DFT results

[DFT-r2SCAN] Pa(SeO₃)₂F (C2/c): m*_DOS (electrons) = 20 m₀, conduction band effective density of states Nc at room temperature = 2.2e+21 cm^-3, energy difference between the first and second conduction bands = 0.00 eV, hole eff. mass = 2.8 m₀, m*_DOS,h = 4.3 m₀, effective density of states for holes at room temperature = 2.3e+20 cm^-3
[r2SCAN+rVV10] Ca₃SbP (Pnma): m*_DOS (electrons) = 0.87 m₀, conduction band effective density of states Nc at room temperature = 2e+19 cm^-3, energy difference between the first and second conduction bands = 0.13 eV, hole eff. mass = 0.75 m₀, m*_DOS,h = 0.80 m₀, effective density of states for holes at room temperature = 1.8e+19 cm^-3
[r2SCAN+rVV10] K₂CaZr(C₂O₄)₄·8H₂O (I-4): m*_DOS (electrons) = 8.5 m₀, conduction band effective density of states Nc at room temperature = 6.2e+20 cm^-3, energy difference between the first and second conduction bands = 0.41 eV, hole eff. mass = 6.8 m₀, m*_DOS,h = 16 m₀, effective density of states for holes at room temperature = 1.7e+21 cm^-3
[r2SCAN+rVV10] Ag3VS4 (P-43m): m*_DOS (electrons) = 13 m₀, conduction band effective density of states Nc at room temperature = 1.2e+21 cm^-3, energy difference between the first and second conduction bands = 0.00 eV, hole eff. mass = 0.77 m₀, m*_DOS,h = 2.0 m₀, effective density of states for holes at room temperature = 7.2e+19 cm^-3
[r2SCAN+rVV10] C₁₈H₂₀N₆O₆ (P-1): m*_DOS (electrons) = 5.1 m₀, conduction band effective density of states Nc at room temperature = 2.9e+20 cm^-3, energy difference between the first and second conduction bands = 0.16 eV, hole eff. mass = 8.3 m₀, m*_DOS,h = 7.4 m₀, effective density of states for holes at room temperature = 5e+20 cm^-3
[r2SCAN+rVV10] La₃NSe₃ (C2/m): m*_DOS (electrons) = 1.8 m₀, conduction band effective density of states Nc at room temperature = 6.1e+19 cm^-3, energy difference between the first and second conduction bands = 0.09 eV, hole eff. mass = 3.7 m₀, m*_DOS,h = 3.6 m₀, effective density of states for holes at room temperature = 1.7e+20 cm^-3
[r2SCAN+U] zinc manganese tungsten oxide (Zn₂MnWO₆) (R3): m*_DOS (electrons) = 6.0 m₀, conduction band effective density of states Nc at room temperature = 3.7e+20 cm^-3, splitting between the lowest CB and the next like-spin CB = 0.08 eV, hole eff. mass = 8.0 m₀, m*_DOS,h = 18 m₀, effective density of states for holes at room temperature = 1.9e+21 cm^-3
[r2SCAN+U] rubidium lead manganese fluoride (Rb₃PbMn₂F₉) (P-3m1): m*_DOS (electrons) = 2.8 m₀, conduction band effective density of states Nc at room temperature = 1.2e+20 cm^-3, splitting between the lowest CB and the next like-spin CB = 0.34 eV, hole eff. mass = 4.6 m₀, m*_DOS,h = 6.4 m₀, effective density of states for holes at room temperature = 4e+20 cm^-3
[r2SCAN+rVV10] Ca₂AtBr₃ (R-3m): m*_DOS (electrons) = 0.63 m₀, conduction band effective density of states Nc at room temperature = 1.2e+19 cm^-3, energy difference between the first and second conduction bands = 0.24 eV, hole eff. mass = 1.4 m₀, m*_DOS,h = 1.4 m₀, effective density of states for holes at room temperature = 4.2e+19 cm^-3
[r2SCAN+U+rVV10] potassium vanadium chloride (KVCl₃) (P6₃/mmc): m*_DOS (electrons) = 11 m₀, conduction band effective density of states Nc at room temperature = 8.9e+20 cm^-3, splitting between the lowest CB and the next like-spin CB = 0.00 eV, hole eff. mass = 8.6 m₀, m*_DOS,h = 12 m₀, effective density of states for holes at room temperature = 1e+21 cm^-3
[DFT-r2SCAN] silver zinc fluoride (AgZn₂F₆) (C2/m): m*_DOS (electrons) = 6.5 m₀, conduction band effective density of states Nc at room temperature = 4.1e+20 cm^-3, splitting between the lowest CB and the next like-spin CB = 3.40 eV, hole eff. mass = 2.3 m₀, m*_DOS,h = 4.8 m₀, effective density of states for holes at room temperature = 2.6e+20 cm^-3
[DFT-r2SCAN] magnesium ruthenium hydride (Mg₂RuH₄) (Cmcm): m*_DOS (electrons) = 1.4 m₀, conduction band effective density of states Nc at room temperature = 4.1e+19 cm^-3, energy difference between the first and second conduction bands = 0.00 eV, hole eff. mass = 0.53 m₀, m*_DOS,h = 0.62 m₀, effective density of states for holes at room temperature = 1.2e+19 cm^-3
[DFT-r2SCAN] Na₂Ti(PO₄)₂ (P-3): m*_DOS (electrons) = 17 m₀, conduction band effective density of states Nc at room temperature = 1.7e+21 cm^-3, energy difference between the first and second conduction bands = 0.06 eV, hole eff. mass = 6.3 m₀, m*_DOS,h = 16 m₀, effective density of states for holes at room temperature = 1.6e+21 cm^-3
[DFT-r2SCAN] dysprosium zinc sulfide (Dy₂ZnS₄) (Pnma): m*_DOS (electrons) = 0.95 m₀, conduction band effective density of states Nc at room temperature = 2.3e+19 cm^-3, energy difference between the first and second conduction bands = 0.00 eV, hole eff. mass = 0.85 m₀, m*_DOS,h = 0.94 m₀, effective density of states for holes at room temperature = 2.3e+19 cm^-3
[DFT-r2SCAN] RbSb(PO₄)₂ (P-3): m*_DOS (electrons) = 1.1 m₀, conduction band effective density of states Nc at room temperature = 2.7e+19 cm^-3, energy difference between the first and second conduction bands = 3.15 eV, hole eff. mass = 3.7 m₀, m*_DOS,h = 5.9 m₀, effective density of states for holes at room temperature = 3.6e+20 cm^-3
[r2SCAN+U] nickel(II) chromate (Cmcm): m*_DOS (electrons) = 4.6 m₀, conduction band effective density of states Nc at room temperature = 2.5e+20 cm^-3, splitting between the lowest CB and the next like-spin CB = 0.04 eV, hole eff. mass = 2.4 m₀, m*_DOS,h = 2.9 m₀, effective density of states for holes at room temperature = 1.3e+20 cm^-3
[r2SCAN+rVV10] cesium gadolinium scandium selenide (Cs₂GdScSe₄) (P-3m1): m*_DOS (electrons) = 1.5 m₀, conduction band effective density of states Nc at room temperature = 4.4e+19 cm^-3, splitting between the lowest CB and the next like-spin CB = 0.00 eV, hole eff. mass = 0.95 m₀, m*_DOS,h = 2.6 m₀, effective density of states for holes at room temperature = 1e+20 cm^-3
[r2SCAN+rVV10] anti-Ruddlesden-Popper Ca₄Sb₂O (I4/mmm): m*_DOS (electrons) = 0.32 m₀, conduction band effective density of states Nc at room temperature = 4.6e+18 cm^-3, energy difference between the first and second conduction bands = 0.52 eV, hole eff. mass = 0.45 m₀, m*_DOS,h = 0.86 m₀, effective density of states for holes at room temperature = 2e+19 cm^-3
[DFT-r2SCAN] sodium calcium plutonium fluoride (Na₂CaPuF₈) (I-4m2): m*_DOS (electrons) = 24 m₀, conduction band effective density of states Nc at room temperature = 3e+21 cm^-3, splitting between the lowest CB and the next like-spin CB = 0.00 eV, exchange splitting between the conduction band minima of the two spin channels = 0.99 eV, hole eff. mass = 25 m₀, m*_DOS,h = 16 m₀
[r2SCAN+U+rVV10] cesium silver cobalt bromide (Cs₃AgCo₂Br₈) (P-3m1): m*_DOS (electrons) = 3.7 m₀, conduction band effective density of states Nc at room temperature = 1.8e+20 cm^-3, splitting between the lowest CB and the next like-spin CB = 0.11 eV, hole eff. mass = 2.1 m₀, m*_DOS,h = 3.8 m₀, effective density of states for holes at room temperature = 1.9e+20 cm^-3
[DFT-r2SCAN] Sb2O2Se (I4/mmm): m*_DOS (electrons) = 0.22 m₀, conduction band effective density of states Nc at room temperature = 2.5e+18 cm^-3, energy difference between the first and second conduction bands = 3.37 eV, hole eff. mass = 0.56 m₀, m*_DOS,h = 2.7 m₀, effective density of states for holes at room temperature = 1.1e+20 cm^-3
[r2SCAN+rVV10] C₆O₃N₆ (P6₃/m): m*_DOS (electrons) = 5.0 m₀, conduction band effective density of states Nc at room temperature = 2.8e+20 cm^-3, energy difference between the first and second conduction bands = 0.27 eV, hole eff. mass = 31 m₀, m*_DOS,h = 30 m₀, effective density of states for holes at room temperature = 4.1e+21 cm^-3
[r2SCAN+rVV10] calcium gallium selenide (CaGa₄Se₇) (Pmn2₁): m*_DOS (electrons) = 0.29 m₀, conduction band effective density of states Nc at room temperature = 3.8e+18 cm^-3, energy difference between the first and second conduction bands = 0.13 eV, hole eff. mass = 1.5 m₀, m*_DOS,h = 3.0 m₀, effective density of states for holes at room temperature = 1.3e+20 cm^-3
[DFT-r2SCAN] NaBaCrH6 (F-43m): m*_DOS (electrons) = 1.9 m₀, conduction band effective density of states Nc at room temperature = 6.7e+19 cm^-3, splitting between the lowest CB and the next like-spin CB = 0.44 eV, spacing between the uppermost valence band and the next one of like spin = 0.00 eV
[DFT-r2SCAN] Ba2As2TeO9 (P-1): m*_DOS (electrons) = 3.2 m₀, conduction band effective density of states Nc at room temperature = 1.4e+20 cm^-3, energy difference between the first and second conduction bands = 0.60 eV, hole eff. mass = 6.3 m₀, m*_DOS,h = 9.1 m₀, effective density of states for holes at room temperature = 6.9e+20 cm^-3
[DFT-r2SCAN] 12R-Ba₄ZrRu₃O₁₂: m*_DOS (electrons) = 5.8 m₀, conduction band effective density of states Nc at room temperature = 3.5e+20 cm^-3, splitting between the lowest CB and the next like-spin CB = 0.00 eV, hole eff. mass = 8.2 m₀, m*_DOS,h = 8.9 m₀, effective density of states for holes at room temperature = 6.7e+20 cm^-3
[r2SCAN+rVV10] C₁₂H₁₆N₆O₁₀ (P-1): m*_DOS (electrons) = 5.5 m₀, conduction band effective density of states Nc at room temperature = 3.3e+20 cm^-3, energy difference between the first and second conduction bands = 0.06 eV, hole eff. mass = 7.5 m₀, m*_DOS,h = 9.9 m₀, effective density of states for holes at room temperature = 7.8e+20 cm^-3
[r2SCAN+rVV10] C₇H₁₂CuN₅S₃ (P2₁/m): m*_DOS (electrons) = 3.6 m₀, conduction band effective density of states Nc at room temperature = 1.7e+20 cm^-3, energy difference between the first and second conduction bands = 0.00 eV, hole eff. mass = 16 m₀, m*_DOS,h = 13 m₀, effective density of states for holes at room temperature = 1.1e+21 cm^-3
[DFT-r2SCAN] potassium gallium vanadium oxide (KGa₂VO₆) (C2/c): m*_DOS (electrons) = 2.4 m₀, conduction band effective density of states Nc at room temperature = 9.4e+19 cm^-3, energy difference between the first and second conduction bands = 0.11 eV, hole eff. mass = 19 m₀, m*_DOS,h = 17 m₀, effective density of states for holes at room temperature = 1.8e+21 cm^-3
[r2SCAN+rVV10] thallium cerium telluride (TlCeTe₂) (R-3m): m*_DOS (electrons) = 21 m₀, conduction band effective density of states Nc at room temperature = 2.4e+21 cm^-3, splitting between the lowest CB and the next like-spin CB = 0.00 eV, m*_DOS,h = 27 m₀, effective density of states for holes at room temperature = 3.6e+21 cm^-3, spacing between the uppermost valence band and the next one of like spin = 0.05 eV
[DFT-r2SCAN] LiGeTaO₅ (P2₁/c): m*_DOS (electrons) = 2.5 m₀, conduction band effective density of states Nc at room temperature = 9.9e+19 cm^-3, energy difference between the first and second conduction bands = 0.00 eV, hole eff. mass = 3.4 m₀, m*_DOS,h = 7.6 m₀, effective density of states for holes at room temperature = 5.3e+20 cm^-3
[r2SCAN+rVV10] cesium aluminum phosphide (Cs₃AlP₂) (P2₁/c): m*_DOS (electrons) = 0.39 m₀, conduction band effective density of states Nc at room temperature = 6.2e+18 cm^-3, energy difference between the first and second conduction bands = 0.25 eV, hole eff. mass = 10 m₀, m*_DOS,h = 7.1 m₀, effective density of states for holes at room temperature = 4.7e+20 cm^-3